{"formula": "free-standing Hf0.5Zr0.5O2 slab (parent phase: monoclinic P21/c, orientation: (010), cation layers: 6)", "case": "Hf/Zr/Hf/Zr plane sequence, 1 substitutional NH on O sites per side per 27 Å² cell", "xc": "HSE06 on r²SCAN+rVV10 geometries", "remark": "this method missed its lab check; sensitive to the arrangement of H; the k-mesh can miss a band edge", "ionization energy from the bulk VBM averaged over both surfaces [eV]": 7.76}
{"formula": "Ta(N(CH3)2)3* → Ta(N(CH3)2)2* + N(CH3)2* on the Si-terminated TaSi2(10-12) surface", "xc": "harmonic transition-state theory on RPBE//rev-vdW-DF2", "remark": "the barrier may be too low, as DFT didn't follow the whole path", "log10 of the rate constant of the forward reaction in s⁻¹ at 200 °C": 9.6, "log10 of the rate constant of the forward reaction in s⁻¹ at 300 °C": 10.2, "log10 of the rate constant of the forward reaction in s⁻¹ at 400 °C": 10.7, "log10 of the reverse rate coefficient in s⁻¹ per surface site at 300 °C, for unit coverages of the reacting species": 6.2}
{"formula": "gas-phase reaction [V(nPr)4]2 → 2 V(nPr)4", "xc": "r²SCAN-D4//PBE0-D3(BJ)", "remark": "not checked against measurements; a ground state's spin is unsure; the dimer is a loose pair", "298 K dissociation enthalpy [kJ mol⁻¹]": 18.3}
{"formula": "amorphous SiO2 with 4.1 OH/nm²", "case": "pentakis(dimethylamido)tantalum adsorbed on a full inhibitor layer of bis(dimethylamino)dimethylsilane (bound by SiMe2(NMe2)2 + H* → SiC4H12N* + C2H7N; 2.1 per nm²), less one molecule per cell,, lateral cell area: 1.45 nm²", "xc": "ωB97M-V//r²SCAN+rVV10", "remark": "not checked against measurements; one patch of a glass that a learned potential made; the reference layer relaxed to a lower form; the slab has a lower form", "molecular ΔE_ads (negative for binding) [eV]": -0.97}
{"formula": "CCHCHC adsorbed on Ru(0001) precovered with 2.0 CN per nm²", "case": "1.02 nm² cell", "xc": "RPBE//rev-vdW-DF2", "remark": "the same calculation in rev-vdW-DF2 missed its lab check on clean surfaces", "E_f (vs. CH4(g), H2(g)) [eV]": 4.94, "change in adsorption energy relative to the clean surface (positive = weaker binding) [eV]": 0.14}
{"formula": "reactant complex of the gas-phase ligand exchange Si(CH3)3(N(CH3)2) + BH3 → SiH(CH3)3 + BH2N(CH3)2", "case": "multiplicity: singlet", "xc": "ωB97X-D3(BJ)", "entropy relative to the separated reactants at 298 K and 1 bar [J/(mol K)]": -175.2, "Hirshfeld fragment charge (first reactant) [e]": 0.39}
{"formula": "an isolated pair of neutral Ga and As atoms", "case": "lowest electronic state found, relative to the separate atoms", "xc": "scalar-relativistic r²SCAN", "remark": "not checked against measurements", "V(r = 2 Å) [eV]": -1.261, "V(r = 2.2 Å) [eV]": -1.932}
{"formula": "elementary step SiH2F2* → SiH2F* + F* on the Ru/Si-terminated (110) surface of RuSi in the CsCl structure type", "xc": "rev-vdW-DF2", "remark": "it probably has a faster way to split", "F–Si distance in the transition state, breaking bond [angstrom]": 2.49, "transition-state imaginary-mode wavenumber with immobile slab atoms, sign dropped [cm⁻¹]": 92, "net Bader charge of the adsorbate at the transition state [e]": -0.42, "ZPVE correction to the forward barrier height [eV]": -0.06}
{"formula": "As7 K2 Ni12", "sg": "#174", "case": "r2SCAN-optimized geometry", "xc": "HSE06", "resistivity–mean free path product for transport along a, constant-λ approximation [×10⁻¹⁶ Ω m²]": 46.8, "c-axis ρ₀λ figure of merit in the constant-mean-free-path approximation [×10⁻¹⁶ Ω m²]": 10.3, "ρλ product (constant mean free path, from the direction-averaged conductivity) [×10⁻¹⁶ Ω m²]": 21.5}
{"formula": "gaseous [CuI]2", "case": "name: copper monoiodide dimer", "xc": "ωB97X-D3(BJ)", "harmonic frequency 1 of 6 (lowest to highest) [cm⁻¹]": 60, "harmonic frequency 2 of 6 (lowest to highest) [cm⁻¹]": 124, "harmonic frequency 3 of 6 (lowest to highest) [cm⁻¹]": 126, "harmonic frequency 4 of 6 (lowest to highest) [cm⁻¹]": 189, "harmonic frequency 5 of 6 (lowest to highest) [cm⁻¹]": 232, "harmonic frequency 6 of 6 (lowest to highest) [cm⁻¹]": 241}
{"formula": "Al2 Lu1", "sg": "#227", "case": "Al interstitial", "xc": "RPBE", "remark": "not checked against measurements", "effective defect formation energy in the stoichiometric compound at 300 °C [eV]": 3.75}
{"formula": "SiO2 on Si(001) (model 2)", "case": "Si dangling bond (backed by three Si, a model of the Pb1 centre) near the interface, 1.1 Å into the Si from interface 2", "xc": "HISS", "remark": "one site in one model; the same calculation in HSE06 failed its lab check", "U_eff (q = 0) [eV]": 1.31}